amorphous InZnO_x (In/Zn = 5/1), O atom (bonded to 4 In; 2.79 Å from the defect) at interstitial H (charge +1; as a hydroxyl; nearest metals In at 2.5 Å, In at 2.6 Å, In at 2.7 Å, In at 2.9 Å and In at 3.0 Å) by r²SCAN (remark: such values missed their lab check; a learned potential made the glass; the sign means little, as η is near 1) -> C_Q (e²qQ/h) of ¹⁷O 1.71 MHz, quadrupole asymmetry parameter η 0.92
non-crystalline In–Ga–Zn oxide with [In]:[Ga]:[Zn] = 1:3:2, O atom (bonded to 2 Ga and 1 Zn at 1.85 to 1.92 Å) (the 2nd highest in coupling of 3 such), defect-free, melt-quenched sample 7 by r²SCAN (remark: such values missed their lab check; a learned potential made the glass) -> C_Q (e²qQ/h) of ¹⁷O 4.27 MHz, quadrupole asymmetry parameter η 0.19
amorphous InGaZnO4 (cooled at 3 K/ps), O atom (bonded to 1 In, 1 Ga and 2 Zn; 2.88 Å from the defect) at an O vacancy (charge +2; the missing O was bonded to 1 In, 1 Ga and 2 Zn; nearest metals Zn at 2.1 Å, Zn at 2.3 Å, In at 2.5 Å, Zn at 3.0 Å and Ga at 3.1 Å) by LAK on r²SCAN geometries (remark: such values missed their lab check; a learned potential made the glass; includes a lasting rearrangement of the glass; the sign means little, as η is near 1) -> C_Q (e²qQ/h) of ¹⁷O -1.83 MHz
non-crystalline In–Ga–Zn oxide with [In]:[Ga]:[Zn] = 2:2:1, O atom (bonded to 3 In at 2.04 to 2.08 Å), defect-free, melt-quenched sample 3 by r²SCAN with semicore states (remark: such values missed their lab check; a learned potential made the glass) -> C_Q (e²qQ/h) of ¹⁷O 4.82 MHz
non-crystalline In–Ga–Zn oxide with [In]:[Ga]:[Zn] = 5:1:3, O atom (bonded to 2 In and 2 Zn; 2.52 Å from the defect) at an O vacancy (charge 0; the missing O was bonded to 2 In and 2 Zn; nearest metals In at 1.4 Å, Zn at 1.8 Å, Zn at 2.6 Å, In at 2.6 Å and Zn at 3.1 Å) by r²SCAN (remark: such values missed their lab check; a learned potential made the glass; the sign means little, as η is near 1) -> C_Q (e²qQ/h) of ¹⁷O 2.03 MHz, quadrupole asymmetry parameter η 0.90
amorphous In-Ga-Zn oxide (In:Ga:Zn = 2:1:1), O atom (bonded to 1 In, 1 Ga and 1 Zn at 1.85 to 2.16 Å), defect-free, quenched sample 2 by LAK on r²SCAN geometries (remark: such values missed their lab check; a learned potential made the glass) -> C_Q (e²qQ/h) of ¹⁷O 4.56 MHz
amorphous In-Ga-Zn oxide (In:Ga:Zn = 1:4:1), O atom (bonded to 3 Ga; to 1 In and 3 Ga without the defect; 3.04 Å from the defect) at interstitial H (charge +1; as a hydroxyl; nearest metals Ga at 2.4 Å, Ga at 2.6 Å, In at 2.6 Å, Ga at 2.8 Å and Ga at 2.9 Å) by r²SCAN (remark: such values missed their lab check; a learned potential made the glass; includes a lasting rearrangement of the glass) -> C_Q (e²qQ/h) of ¹⁷O 6.06 MHz, quadrupole asymmetry parameter η 0.65
amorphous In-Zn oxide (In:Zn = 1:1), O atom (bonded to 4 In at 2.09 to 2.45 Å), defect-free, quenched sample 3 by r²SCAN (remark: such values missed their lab check; a learned potential made the glass) -> C_Q (e²qQ/h) of ¹⁷O -2.17 MHz, quadrupole asymmetry parameter η 0.57
non-crystalline In–Ga–Zn oxide with [In]:[Ga]:[Zn] = 3:1:1, O atom (bonded to 2 In, 1 Ga and 1 Zn; 2.96 Å from the defect) at an O vacancy holding one H (charge -1; as H on metal; the missing O was bonded to 2 In and 1 Zn; nearest metals Ga at 1.1 Å, Zn at 1.8 Å, Zn at 2.0 Å, In at 3.3 Å and Zn at 3.4 Å) by LAK on r²SCAN geometries (remark: such values missed their lab check; a learned potential made the glass; it may ionize in a larger cell; metals trap two of the electrons, and in HSE06 such forms are almost never as stable as charge +1) -> C_Q (e²qQ/h) of ¹⁷O -3.01 MHz
amorphous InGaO_x (In/Ga = 3/1), O atom (bonded to 4 In; 2.93 Å from the defect) at an O vacancy holding one H (charge +1; as H on metal; the missing O was bonded to 4 In; nearest metals In at 2.0 Å, In at 2.4 Å, In at 2.5 Å, In at 2.6 Å and In at 3.2 Å) by r²SCAN (remark: such values missed their lab check; a learned potential made the glass) -> C_Q (e²qQ/h) of ¹⁷O 2.60 MHz, quadrupole asymmetry parameter η 0.35
amorphous InZnO_x (In/Zn = 1/3), O atom (bonded to 4 Zn; to 3 Zn without the defect; 3.12 Å from the defect) at interstitial H (charge +1; as a hydroxyl; nearest metals Zn at 2.3 Å, In at 2.5 Å, Zn at 2.7 Å, Zn at 2.7 Å and Zn at 2.8 Å) by r²SCAN (remark: such values missed their lab check; a learned potential made the glass; includes a lasting rearrangement of the glass) -> C_Q (e²qQ/h) of ¹⁷O -1.90 MHz, quadrupole asymmetry parameter η 0.74
amorphous In-Ga-Zn oxide (In:Ga:Zn = 1:2:1), O atom (bonded to 1 In, 1 Ga and 1 Zn; 3.50 Å from the defect) at interstitial H (charge -1; as a hydroxyl; nearest metals Zn at 2.5 Å, Zn at 2.5 Å, Zn at 2.5 Å, Ga at 3.2 Å and Ga at 3.2 Å) by LAK on r²SCAN geometries (remark: such values missed their lab check; a learned potential made the glass; metals trap two of the electrons, and in HSE06 such forms are almost never as stable as charge +1; includes a lasting rearrangement of the glass) -> C_Q (e²qQ/h) of ¹⁷O 4.51 MHz